Computed values

MACE-MPA-0 (machine-learned potential) gives TaW2 (Fmmm) (-1.2% biaxial strain in the (001) plane) an average volume per atom of 17 Å³/atom. PET-OMat-S (machine-learned potential) gives monoclinic Ga<sub>3</sub>V<sub>3</sub>N<sub>8</sub> (Pm) an average volume per atom of 13 Å³/atom. CHGNet 0.3.0 (machine-learned potential) predicts that trigonal Ag<sub>5</sub>CuSn<sub>6</sub> (P-3m1) ((0001) biaxial strain, ε = -1.5%) has an average volume per atom of 23 Å³/atom. PET-OMat-S (machine-learned potential) predicts that tetragonal Sr<sub>2</sub>TiRuO<sub>6</sub> (P4/mmm) (pressurized to 4 GPa) has an average volume per atom of 12 Å³/atom.